Calculated properties

At the r2SCAN level, Ba2IrO4 [I4/mmm] (element: H) shows an avg. E_bind per interstitial H atom of 0.54 eV and a volumetric strain ΔV/V_0 due to filling with H of 15.2 %.
At the r²SCANh level, Ca16AuTi15O48 [P1] (element: H) shows an avg. E_bind per interstitial H atom of 0.86 eV, a volumetric strain ΔV/V_0 due to filling with H of 1.0 %, a number of H atoms inserted per formula unit of 1 and a calculated bandgap of the H-filled structure of 2.98 eV.